Relaxed structures from a DFT study of these cases:
- the reaction AlCl3(THF)* + THF(g) → AlCl3(THF)2* at a top Al atom (originally bonded to 3 O) on bare α-Al2O3(0001)
- the reaction AlCl3(THF)2* + 3 H* (on O) → Al vacancy holding 3 H + AlCl3(THF)2(g) at a top Al atom (originally bonded to 3 O) on bare α-Al2O3(0001)
- the reaction Al* + 3 HCl(g) + 2 THF(g) → Al vacancy holding 3 H + AlCl3(THF)2(g) at a top Al atom (originally bonded to 3 O) on bare α-Al2O3(0001)
- the etch reaction 1/2 Al2O3(s) + 3 HCl(g) + 2 THF(g) → AlCl3(THF)2(g) + 1.5 H2O(g) of bulk Al2O3 (R-3c)
- a top Al atom (originally bonded to 3 O) carrying 3 Cl and 1 THF (the surface has 3 H on its O atoms) on bare α-Al2O3(0001)
- a top Al atom (originally bonded to 3 O) carrying 3 Cl and 2 THF (the surface has 3 H on its O atoms) on bare α-Al2O3(0001)

They can include metastable forms and reference structures, such as a clean host or a free molecule. Learned potentials proposed many of the starting structures, and made any amorphous part.

A slab (Al56C8Cl3H19O86), relaxed in r2SCAN+rVV10 with the first 35 atoms held:
172
Lattice="12.5758 0 0 -6.2879 10.891 0 0 0 27.5" pbc="T T F"
Al 0.001 0 6
Al 8.085 1.556 6
Al 3.594 3.112 6
Al -0.897 4.668 6
Al 7.187 6.224 6
Al 2.696 7.78 6
Al -1.796 9.335 6
O 11.002 0.59 6.137
O 1.299 1.069 6.137
O 3.871 1.453 6.137
O 6.511 2.146 6.137
O 9.383 2.625 6.137
O -0.621 3.009 6.137
O 2.019 3.702 6.137
O 4.892 4.181 6.137
O 7.464 4.565 6.137
O -2.472 5.258 6.137
O 0.401 5.737 6.137
O 2.972 6.121 6.137
O 5.612 6.814 6.137
O -4.091 7.293 6.137
O -1.519 7.677 6.137
O 1.121 8.369 6.137
O 3.994 8.848 6.137
O 6.565 9.233 6.137
O -3.37 9.925 6.137
O -0.498 10.404 6.137
O 2.074 10.789 6.137
Al 5.391 1.038 7.002
Al 0.899 2.594 7.002
Al 8.984 4.149 7.002
Al 4.492 5.705 7.002
Al 0.001 7.261 7.002
Al -4.491 8.817 7.002
Al 3.594 10.373 7.002
Al 2.702 0.518 7.282
Al 10.773 2.078 7.282
Al 6.29 3.63 7.288
Al 1.802 5.19 7.282
Al -2.694 6.74 7.285
Al 5.385 8.295 7.285
Al 0.9 9.855 7.286
O 4.267 0.055 8.288
O 6.794 0.555 8.28
O 9.598 0.926 8.275
O -0.213 1.613 8.279
O 2.297 2.123 8.276
O 5.106 2.481 8.27
O 7.878 3.182 8.278
O 10.398 3.675 8.291
O 0.602 4.048 8.277
O 3.362 4.716 8.292
O 5.886 5.225 8.275
O 8.698 5.615 8.292
O -1.116 6.293 8.276
O 1.397 6.783 8.277
O 4.199 7.153 8.278
O 6.978 7.851 8.279
O -3.087 8.355 8.286
O -0.283 8.712 8.277
O 2.485 9.389 8.284
O 5.005 9.886 8.291
O -4.785 10.285 8.302
Al 12.56 0.001 9.204
Al 8.087 1.559 9.171
Al 3.618 3.094 9.182
Al -0.901 4.694 9.186
Al 7.167 6.22 9.176
Al 2.693 7.767 9.185
Al -1.773 9.336 9.19
Al 0.895 2.602 9.485
Al -4.484 8.825 9.531
Al 5.398 1.039 9.619
Al 8.98 4.149 9.627
Al 4.478 5.7 9.617
Al 0.01 7.269 9.583
Al 3.583 10.352 9.584
O 5.791 6.709 10.449
O 8.379 0.097 10.479
O 11.178 0.448 10.47
O 1.104 1.063 10.529
O 3.874 1.669 10.46
O 6.704 2.051 10.451
O 9.21 2.51 10.454
O -0.569 3.186 10.503
O 2.103 3.555 10.533
O 4.686 4.061 10.455
O 7.471 4.805 10.472
O -2.277 5.135 10.486
O 0.201 5.66 10.481
O 2.953 6.332 10.464
O 8.309 7.249 10.502
O -1.498 7.884 10.477
O 1.288 8.258 10.49
O 3.814 8.744 10.493
O 6.63 9.433 10.534
O -3.238 9.802 10.54
O -0.696 10.292 10.468
Al 10.746 2.048 11.44
Al 2.743 0.552 11.544
Al 6.285 3.641 11.464
Al 1.794 5.205 11.511
Al -2.676 6.741 11.45
Al 5.37 8.251 11.52
Al 0.893 9.875 11.485
Al 12.565 0.007 11.827
Al 8.083 1.58 11.751
Al 3.636 3.114 11.791
Al -0.937 4.693 11.79
Al 7.145 6.19 11.762
Al 2.702 7.76 11.773
Al -1.78 9.361 11.801
Al 0.907 2.608 12.097
Al -4.494 8.826 12.3
O 4.145 0.009 12.647
O 6.959 0.473 12.595
O 9.601 1.137 12.628
O -0.407 1.573 12.579
O 2.46 2.032 12.599
O 5.148 2.685 12.633
O 7.695 3.116 12.591
O 10.497 3.545 12.596
H 8.45 3.725 12.645
O 0.596 4.238 12.592
O 3.205 4.651 12.594
O 6.014 5.113 12.597
O 8.71 5.774 12.589
O 4.208 7.317 12.636
O 6.797 7.735 12.605
O -2.922 8.218 12.603
O -0.269 8.935 12.647
O 2.285 9.291 12.63
O 5.152 9.773 12.642
O -4.752 10.485 12.621
O -1.313 6.208 12.659
O 1.569 6.672 12.652
Al -0.003 7.274 12.738
Al 3.575 10.365 12.745
Al 5.431 1.056 13.097
Al 4.475 5.684 13.093
H -1.79 3.195 13.442
H 8.872 6.153 13.456
H 7.014 4.137 14.419
H 0.68 1.378 14.592
H 1.708 4.047 14.597
H 2.951 0.831 14.718
H 8.855 2.765 15.117
H 9.609 4.367 15.195
Cl 5.643 1.266 15.399
C 7.461 4.371 15.382
Cl 4.517 5.424 15.403
O 3.072 2.768 15.505
H 7.457 5.45 15.549
C 2.579 1.358 15.591
C 1.071 1.463 15.604
C 1.909 3.691 15.607
C 8.814 3.743 15.606
H -0.173 3.241 15.898
Al 4.781 3.267 16.135
H 0.637 0.66 16.202
C 0.802 2.846 16.189
H 2.205 4.512 16.254
O 6.611 3.784 16.449
H 2.985 0.952 16.519
C 8.868 3.617 17.127
H 0.865 2.833 17.28
H 7.352 2.076 17.377
H 9.616 2.906 17.477
C 7.466 3.156 17.472
H 9.074 4.588 17.584
Cl 4.286 3.143 18.213
H 7.095 3.484 18.439

A slab (Al56C8Cl3H19O86), relaxed in r2SCAN+rVV10 with the first 35 atoms held:
172
Lattice="12.5758 0 0 -6.2879 10.891 0 0 0 27.5" pbc="T T F"
Al 0.001 0 6
Al 8.085 1.556 6
Al 3.594 3.112 6
Al -0.897 4.668 6
Al 7.187 6.224 6
Al 2.696 7.78 6
Al -1.796 9.335 6
O 11.002 0.59 6.137
O 1.299 1.069 6.137
O 3.871 1.453 6.137
O 6.511 2.146 6.137
O 9.383 2.625 6.137
O -0.621 3.009 6.137
O 2.019 3.702 6.137
O 4.892 4.181 6.137
O 7.464 4.565 6.137
O -2.472 5.258 6.137
O 0.401 5.737 6.137
O 2.972 6.121 6.137
O 5.612 6.814 6.137
O -4.091 7.293 6.137
O -1.519 7.677 6.137
O 1.121 8.369 6.137
O 3.994 8.848 6.137
O 6.565 9.233 6.137
O -3.37 9.925 6.137
O -0.498 10.404 6.137
O 2.074 10.789 6.137
Al 5.391 1.038 7.002
Al 0.899 2.594 7.002
Al 8.984 4.149 7.002
Al 4.492 5.705 7.002
Al 0.001 7.261 7.002
Al -4.491 8.817 7.002
Al 3.594 10.373 7.002
Al 2.7 0.514 7.283
Al 10.774 2.077 7.282
Al 6.291 3.631 7.286
Al 1.801 5.191 7.282
Al -2.696 6.743 7.286
Al 5.388 8.294 7.286
Al 0.898 9.855 7.286
O 4.274 0.063 8.28
O 6.796 0.558 8.282
O 9.597 0.93 8.279
O -0.212 1.609 8.283
O 2.298 2.121 8.28
O 5.108 2.485 8.272
O 7.88 3.177 8.275
O 10.4 3.668 8.295
O 0.604 4.045 8.278
O 3.363 4.716 8.294
O 5.885 5.227 8.274
O 8.703 5.605 8.284
O -1.114 6.292 8.278
O 1.397 6.784 8.277
O 4.198 7.155 8.28
O 6.975 7.85 8.278
O -3.088 8.35 8.283
O -0.287 8.712 8.278
O 2.479 9.393 8.286
O 4.993 9.89 8.283
O -4.784 10.284 8.298
Al 8.088 1.562 9.171
Al 3.617 3.094 9.181
Al -0.9 4.693 9.182
Al 7.18 6.224 9.167
Al 2.69 7.769 9.183
Al -1.789 9.343 9.179
Al 6.269 10.876 9.193
Al 0.896 2.596 9.486
Al 5.402 1.036 9.61
Al 8.984 4.152 9.625
Al 4.483 5.706 9.611
Al 0.002 7.272 9.584
Al -4.484 8.819 9.583
Al 3.582 10.359 9.58
O 7.455 4.78 10.445
O 8.381 0.104 10.487
O 11.165 0.46 10.476
O 1.111 1.052 10.535
O 3.886 1.672 10.465
O 6.704 2.055 10.457
O 9.198 2.52 10.477
O -0.56 3.183 10.51
O 2.111 3.55 10.535
O 4.684 4.061 10.457
O -2.266 5.128 10.485
O 0.214 5.657 10.477
O 2.96 6.333 10.464
O 5.796 6.71 10.452
O 8.308 7.207 10.481
O -1.504 7.883 10.486
O 1.287 8.258 10.492
O 3.811 8.753 10.49
O 6.591 9.454 10.499
O -3.202 9.821 10.491
O -0.681 10.297 10.462
Al 6.275 3.646 11.424
Al 2.741 0.53 11.511
Al 10.746 2.062 11.456
Al 1.806 5.207 11.509
Al -2.69 6.732 11.48
Al 5.388 8.262 11.492
Al 0.892 9.878 11.483
Al 7.177 6.181 11.739
Al 8.086 1.587 11.754
Al 3.634 3.106 11.795
Al -0.907 4.704 11.777
Al 2.708 7.768 11.769
Al -1.789 9.35 11.762
Al 6.278 10.889 11.803
Al 0.912 2.603 12.103
O 6.958 0.484 12.603
O 9.598 1.147 12.645
O -0.403 1.565 12.579
O 2.464 2.014 12.595
O 7.704 3.148 12.584
O -2.055 3.573 12.603
O 0.617 4.237 12.595
O 3.22 4.652 12.595
H 8.904 4.835 12.642
O 6.033 5.102 12.582
O 8.716 5.786 12.592
O -1.292 6.212 12.647
O 4.222 7.33 12.617
O 6.796 7.714 12.624
O -2.912 8.224 12.62
O -0.275 8.946 12.639
O 2.289 9.299 12.627
O 5.165 9.77 12.642
O -4.761 10.476 12.638
O -2.168 10.875 12.623
O 5.145 2.683 12.667
O 1.58 6.677 12.653
Al 0.007 7.287 12.728
Al -4.492 8.807 12.682
Al 3.586 10.369 12.712
Al 5.402 1.022 13.064
Al 4.495 5.698 13.054
H 7.353 3.141 13.477
H -1.757 3.249 13.457
H 7.285 5.264 14.527
H 1.815 4.275 14.648
H 0.584 1.719 14.658
H 2.808 0.993 14.755
H 9.613 5.019 14.792
H 9.223 2.616 14.859
Cl 5.442 1.11 15.365
Cl 4.612 5.474 15.353
O 3.099 2.906 15.549
C 7.575 4.926 15.517
C 2.491 1.543 15.635
C 0.997 1.768 15.665
O 6.892 3.607 15.72
C 2.009 3.917 15.66
C 9.071 4.645 15.66
C 9.165 3.125 15.826
Al 4.938 3.283 15.901
H -0.094 3.641 15.991
H 0.507 0.998 16.264
C 0.849 3.162 16.262
H 2.373 4.715 16.299
H 7.196 5.6 16.283
H 7.546 1.76 16.421
H 10.014 2.814 16.435
C 7.855 2.796 16.492
H 2.873 1.101 16.556
H 9.458 5.143 16.551
H 0.931 3.137 17.351
H 7.806 3.134 17.53
Cl 4.871 3.29 18.037

A slab (Al56C8Cl3H19O86), relaxed in r2SCAN+rVV10 with the first 35 atoms held:
172
Lattice="12.5758 0 0 -6.2879 10.891 0 0 0 27.5" pbc="T T F"
Al 0.001 0 6
Al 8.085 1.556 6
Al 3.594 3.112 6
Al -0.897 4.668 6
Al 7.187 6.224 6
Al 2.696 7.78 6
Al -1.796 9.335 6
O 11.002 0.59 6.137
O 1.299 1.069 6.137
O 3.871 1.453 6.137
O 6.511 2.146 6.137
O 9.383 2.625 6.137
O -0.621 3.009 6.137
O 2.019 3.702 6.137
O 4.892 4.181 6.137
O 7.464 4.565 6.137
O -2.472 5.258 6.137
O 0.401 5.737 6.137
O 2.972 6.121 6.137
O 5.612 6.814 6.137
O -4.091 7.293 6.137
O -1.519 7.677 6.137
O 1.121 8.369 6.137
O 3.994 8.848 6.137
O 6.565 9.233 6.137
O -3.37 9.925 6.137
O -0.498 10.404 6.137
O 2.074 10.789 6.137
Al 5.391 1.038 7.002
Al 0.899 2.594 7.002
Al 8.984 4.149 7.002
Al 4.492 5.705 7.002
Al 0.001 7.261 7.002
Al -4.491 8.817 7.002
Al 3.594 10.373 7.002
Al 2.702 0.517 7.282
Al 10.773 2.078 7.282
Al 6.29 3.63 7.287
Al 1.802 5.19 7.282
Al -2.695 6.741 7.285
Al 5.385 8.295 7.286
Al 0.9 9.855 7.286
O 4.268 0.056 8.287
O 6.794 0.555 8.28
O 9.598 0.926 8.274
O -0.213 1.613 8.279
O 2.297 2.123 8.277
O 5.106 2.482 8.27
O 7.877 3.181 8.276
O 10.398 3.675 8.29
O 0.602 4.048 8.277
O 3.362 4.715 8.294
O 5.886 5.225 8.275
O 8.699 5.613 8.291
O -1.116 6.293 8.278
O 1.397 6.783 8.278
O 4.199 7.153 8.279
O 6.978 7.85 8.28
O -3.087 8.355 8.287
O -0.284 8.712 8.278
O 2.484 9.389 8.285
O 5.003 9.886 8.29
O -4.784 10.284 8.302
Al 8.086 1.559 9.169
Al 3.619 3.094 9.183
Al -0.901 4.694 9.186
Al 7.17 6.221 9.174
Al 2.692 7.766 9.186
Al -1.775 9.338 9.189
Al 6.272 10.889 9.201
Al 0.895 2.601 9.484
Al -4.484 8.824 9.542
Al 5.399 1.038 9.618
Al 8.979 4.149 9.625
Al 4.479 5.701 9.617
Al 0.008 7.27 9.582
Al 3.583 10.353 9.583
O 6.703 2.049 10.45
O 9.213 2.508 10.448
O 8.379 0.097 10.48
O 11.177 0.45 10.468
O 1.106 1.06 10.528
O 3.876 1.67 10.46
O -0.569 3.187 10.504
O 2.102 3.555 10.535
O 4.686 4.061 10.459
O 7.469 4.805 10.467
O -2.277 5.133 10.486
O 0.201 5.661 10.484
O 2.954 6.331 10.466
O 5.791 6.71 10.45
O 8.309 7.241 10.498
O -1.499 7.884 10.48
O 1.287 8.258 10.493
O 3.813 8.746 10.494
O 6.623 9.437 10.53
O -3.23 9.807 10.534
O -0.694 10.293 10.469
Al 10.745 2.049 11.437
Al -2.679 6.74 11.449
Al 2.744 0.551 11.536
Al 6.287 3.64 11.466
Al 1.795 5.205 11.512
Al 5.371 8.253 11.515
Al 0.892 9.876 11.487
Al 8.084 1.578 11.745
Al 12.564 0.007 11.82
Al 3.639 3.113 11.794
Al -0.938 4.693 11.792
Al 7.148 6.19 11.755
Al 2.703 7.761 11.774
Al -1.782 9.362 11.797
Al 0.908 2.61 12.096
Al -4.496 8.826 12.364
O 4.142 0.009 12.646
O 6.96 0.477 12.599
O 9.602 1.137 12.624
O -0.407 1.574 12.575
O 2.459 2.031 12.597
O 5.149 2.683 12.641
O 7.702 3.119 12.568
O 10.498 3.544 12.602
H 8.452 3.733 12.627
O 0.596 4.239 12.594
O 3.208 4.651 12.597
O 6.021 5.113 12.6
O 8.71 5.771 12.584
O 4.211 7.318 12.635
O 6.795 7.732 12.61
O -2.92 8.219 12.61
O -0.271 8.937 12.648
O 2.286 9.292 12.632
O 5.155 9.774 12.642
O -4.755 10.49 12.625
O -1.315 6.209 12.658
O 1.57 6.672 12.652
Al -0.003 7.275 12.725
Al 3.577 10.365 12.741
Al 5.429 1.052 13.102
Al 4.479 5.685 13.091
H -1.776 3.181 13.439
H 8.875 6.115 13.464
H 7.018 4.474 14.538
H 0.628 1.444 14.6
H 1.708 4.075 14.585
H 2.895 0.858 14.696
H 7.821 2.946 14.94
C 7.544 3.929 15.32
Cl 5.603 1.235 15.425
H 9.598 4.599 15.37
Cl 4.561 5.421 15.398
O 3.059 2.785 15.497
C 2.54 1.384 15.578
C 1.035 1.518 15.608
C 1.913 3.729 15.598
H -0.172 3.319 15.925
C 8.697 4.633 15.983
Al 4.769 3.254 16.133
H 0.592 0.722 16.209
C 0.8 2.905 16.199
H 2.229 4.552 16.232
H 8.444 5.678 16.18
O 6.608 3.739 16.44
H 2.946 0.964 16.499
H 9.412 2.932 17.11
H 0.883 2.89 17.289
C 8.83 3.838 17.288
C 7.39 3.478 17.658
H 7.26 2.43 17.928
H 9.313 4.401 18.084
Cl 4.256 3.18 18.21
H 6.963 4.108 18.433

A slab (Al56C8Cl3H19O86), relaxed in r2SCAN+rVV10 with the first 35 atoms held:
172
Lattice="12.5758 0 0 -6.2879 10.891 0 0 0 27.5" pbc="T T F"
Al 0.001 0 6
Al 8.085 1.556 6
Al 3.594 3.112 6
Al -0.897 4.668 6
Al 7.187 6.224 6
Al 2.696 7.78 6
Al -1.796 9.335 6
O 11.002 0.59 6.137
O 1.299 1.069 6.137
O 3.871 1.453 6.137
O 6.511 2.146 6.137
O 9.383 2.625 6.137
O -0.621 3.009 6.137
O 2.019 3.702 6.137
O 4.892 4.181 6.137
O 7.464 4.565 6.137
O -2.472 5.258 6.137
O 0.401 5.737 6.137
O 2.972 6.121 6.137
O 5.612 6.814 6.137
O -4.091 7.293 6.137
O -1.519 7.677 6.137
O 1.121 8.369 6.137
O 3.994 8.848 6.137
O 6.565 9.233 6.137
O -3.37 9.925 6.137
O -0.498 10.404 6.137
O 2.074 10.789 6.137
Al 5.391 1.038 7.002
Al 0.899 2.594 7.002
Al 8.984 4.149 7.002
Al 4.492 5.705 7.002
Al 0.001 7.261 7.002
Al -4.491 8.817 7.002
Al 3.594 10.373 7.002
Al 2.699 0.515 7.285
Al 10.775 2.075 7.277
Al 6.286 3.629 7.287
Al 1.804 5.19 7.287
Al -2.693 6.745 7.28
Al 5.386 8.296 7.283
Al 0.898 9.854 7.285
O 4.269 0.071 8.291
O 6.794 0.56 8.28
O 9.594 0.93 8.274
O -0.214 1.609 8.28
O 2.306 2.111 8.297
O 5.095 2.484 8.291
O 7.88 3.177 8.27
O 10.405 3.669 8.292
O 0.608 4.041 8.273
O 3.373 4.711 8.316
O 5.887 5.223 8.282
O 8.713 5.611 8.268
O -1.111 6.291 8.274
O 1.399 6.783 8.274
O 4.198 7.153 8.277
O 6.973 7.855 8.271
O -3.09 8.351 8.277
O -0.288 8.711 8.274
O 2.476 9.393 8.284
O 4.988 9.89 8.279
O -4.789 10.284 8.295
Al 8.09 1.561 9.163
Al 3.601 3.092 9.24
Al -0.884 4.696 9.18
Al 7.194 6.243 9.151
Al 2.689 7.767 9.181
Al -1.793 9.339 9.172
Al 6.261 10.875 9.191
Al 0.896 2.588 9.489
Al 5.396 1.028 9.618
Al 9.022 4.152 9.597
Al 4.483 5.706 9.616
Al 0 7.269 9.586
Al -4.49 8.829 9.587
Al 3.57 10.358 9.579
O 6.683 2.071 10.444
O 7.503 4.82 10.389
O 5.801 6.711 10.442
O 8.36 0.111 10.481
O 11.147 0.46 10.47
O 1.101 1.037 10.529
O 9.184 2.521 10.464
O -0.564 3.178 10.507
O 2.115 3.537 10.528
O 4.711 4.025 10.514
O -2.259 5.132 10.473
O 0.217 5.65 10.467
O 2.961 6.324 10.461
O 8.303 7.217 10.475
O -1.514 7.879 10.475
O 1.284 8.255 10.486
O 3.8 8.751 10.48
O 6.573 9.453 10.491
O -3.208 9.825 10.478
O -0.686 10.284 10.451
O 3.937 1.683 10.572
Al 6.377 3.731 11.253
Al 2.724 0.511 11.523
Al 10.722 2.06 11.451
Al 1.815 5.187 11.505
Al -2.695 6.73 11.471
Al 5.374 8.266 11.483
Al 0.874 9.872 11.473
Al 7.173 6.203 11.739
Al -1.803 9.332 11.744
Al 8.044 1.579 11.753
Al -0.907 4.706 11.771
Al 2.699 7.765 11.765
Al 6.26 10.884 11.798
Al 3.668 3.052 11.955
Al 0.885 2.599 12.101
O 7.59 3.132 12.507
O 6.017 5.064 12.505
O 6.901 0.488 12.584
O 9.559 1.152 12.645
O -0.433 1.56 12.568
O 2.414 1.981 12.599
O 10.494 3.58 12.578
O 0.611 4.235 12.589
O 3.228 4.639 12.591
H 8.915 4.836 12.635
O 8.705 5.781 12.578
O -1.296 6.211 12.639
O 1.576 6.669 12.645
O 4.219 7.326 12.594
O 6.781 7.712 12.632
O -2.926 8.212 12.612
O -0.289 8.936 12.635
O 2.272 9.303 12.619
O 5.142 9.77 12.636
O -4.786 10.457 12.637
O -2.198 10.838 12.61
Al -4.502 8.797 12.733
Al 3.567 10.376 12.727
Al 0.006 7.278 12.765
Al 4.505 5.701 13.058
Al 5.376 0.84 13.284
O 4.93 2.579 13.362
H -1.816 3.277 13.449
H 7.328 3.257 13.431
H 2.608 0.779 14.692
H 0.406 1.696 14.685
H 9.536 4.759 14.719
H 1.726 4.288 14.822
H 7.269 5.35 14.911
H 7.881 1.433 15.039
H 9.966 2.474 15.085
Al 4.863 2.979 15.198
O 7.042 3.314 15.158
Cl 4.616 5.349 15.236
O 2.956 2.712 15.347
Cl 5.362 0.566 15.46
C 2.348 1.386 15.554
C 7.592 4.599 15.625
C 0.868 1.658 15.672
C 7.918 2.275 15.726
C 1.992 3.762 15.741
C 9.097 4.407 15.652
C 9.305 2.894 15.846
H 0.372 0.875 16.249
H -0.108 3.552 16.2
C 0.829 3.017 16.364
H 2.495 4.422 16.441
H 2.771 0.982 16.476
H 9.537 4.99 16.462
H 7.165 4.789 16.611
H 7.496 1.993 16.69
H 9.733 2.661 16.82
H 0.982 2.907 17.441
Cl 5.047 3.095 17.415

A molecule (AlC8Cl3H16O2), relaxed in r2SCAN+rVV10:
30
AlC8Cl3H16O2
Al 0.344 0.197 0.549
Cl -0.766 -0.443 -1.227
Cl 1.695 1.87 0.418
Cl 0.064 -0.86 2.403
O 1.82 -1.044 0.029
C 1.686 -2.493 0.201
C 2.717 -3.083 -0.737
C 2.685 -2.098 -1.903
C 2.587 -0.765 -1.192
H 0.668 -2.768 -0.082
H 1.846 -2.704 1.254
H 3.703 -3.091 -0.267
H 2.463 -4.103 -1.025
H 3.564 -2.153 -2.543
H 1.794 -2.262 -2.513
H 3.555 -0.377 -0.874
H 2.054 -0.001 -1.754
O -1.157 1.437 0.994
C -2.424 0.93 1.527
C -3.418 2.039 1.258
C -2.922 2.593 -0.075
C -1.42 2.582 0.112
H -2.672 0.015 0.983
H -2.259 0.702 2.576
H -3.361 2.802 2.038
H -4.44 1.664 1.218
H -3.296 3.592 -0.296
H -3.202 1.924 -0.89
H -0.861 2.43 -0.808
H -1.046 3.467 0.627

A molecule (AlC8Cl3H16O2), relaxed in r2SCAN+rVV10:
30
AlC8Cl3H16O2
Al 0.338 -0.012 0.011
Cl -0.799 -1.853 -0.171
Cl -0.704 1.89 0.126
Cl 2.488 -0.072 0.077
O 0.373 0.141 -1.981
C -0.888 0.372 -2.697
C -0.861 -0.602 -3.856
C 0.631 -0.694 -4.168
C 1.239 -0.729 -2.782
H -1.704 0.207 -1.999
H -0.882 1.415 -3.015
H -1.459 -0.249 -4.696
H -1.241 -1.573 -3.536
H 0.966 0.193 -4.711
H 0.898 -1.577 -4.747
H 1.204 -1.728 -2.343
H 2.245 -0.328 -2.709
O 0.243 -0.162 2.001
C 1.105 0.661 2.854
C 0.41 0.671 4.198
C -1.062 0.659 3.795
C -1.069 -0.321 2.64
H 2.09 0.203 2.846
H 1.157 1.658 2.411
H 0.661 -0.228 4.766
H 0.689 1.542 4.79
H -1.73 0.346 4.596
H -1.367 1.647 3.447
H -1.139 -1.361 2.961
H -1.832 -0.117 1.892
